Simulation summary

According to ωB97X-D3(BJ), the reactant complex of the gas-phase ligand exchange Ir(Me-amd)(CO)2 + Al(CH3)3 → Ir(CH3)(CO)2 + Al(Me-amd)(CH3)2 (singlet; Me-amd: N,N'-dimethylacetamidinate) has a Al-N distance (bond that the reaction forms) of 2.08 Å and a Al-N Mayer bond order (bond that the reaction forms) of 0.40.